DFT results

r2SCAN+rVV10 predicts that Ga3AlP4 in I-42m, No. 121 has a ρ of 3.70 g/cm3, a signed distance to the hull of all other phases (positive above) of 3 meV/atom and a cohesive energy E_c of 3.94 eV/atom.
r2SCAN predicts that Hf2Pt3Zn in P4mm, No. 99 has a net magnetization of 0.00 μB per atom.
r2SCAN+rVV10 gives a (100) slab of UCo3Si2 in C2/m, No. 12 a γ_surf of 2.24 J/m^2.
r2SCANh gives CuZn8Al15O32 in R-3m, No. 166 a formation enthalpy of -2.81 eV/atom.